DFT results

Formula	Symmetry	System	Method	Remark	Result
amorphous InGaZnO₄ with a low mass density of 5.53 g cm⁻³	-	O atom (bonded to 3 In and 1 Zn at 1.92 to 2.37 Å), pristine, quenched model 7	HSE06 on r2SCAN geometries	such values missed their lab check; a learned potential made the glass	¹⁷O QCC (C_Q) -2.74 MHz
tantalum (Ta)	Im-3m	under [100] uniaxial compressive stress	RPBE	not checked against measurements; the functionals may not fail in the same way	theoretical compressive strength at the first true-stress peak 6.80 GPa; engineering compressive strain at the ideal compressive strength 6 %
bare (110) face of molybdenum	-	reaction [C4H9S]* + Mo(NMe2)4 → NMe2* + [C4H9S]Mo(NMe2)3 (Mo(NMe2)4 = tetrakis(dimethylamido)molybdenum) at a full inhibitor layer of butanethiol (bound by BuSH → C4H9S* + ½ H2; 5.9 per nm²), A = 1.54 nm², P = 10 Pa	transition-state theory on optB88-vdW//r2SCAN+rVV10	not checked against measurements; an inhibitor lifts off the surface, over an unknown barrier; from a constrained structure, not a true saddle; the final products' energy is unknown; with estimated vibrations	log10 of the net turnover frequency in s⁻¹ at 150 °C, neglecting competing reactions -82.1; log10 of the net turnover frequency in s⁻¹ at 250 °C, neglecting competing reactions -67.4; log10 of the net turnover frequency in s⁻¹ at 350 °C, neglecting competing reactions -57.4
SiF₂* → SiF* + F* on the Si-terminated (10-11) surface of hexagonal MoSi₂	-	-	rev-vdW-DF2	-	transition-state Si–F bond length for the bond being broken 1.75 angstrom; imaginary frequency of the transition state (magnitude, rigid slab) 49 1/cm; net QTAIM charge on the adsorbate in the transition state -0.38 e; ΔZPE‡ (forward) -0.02 eV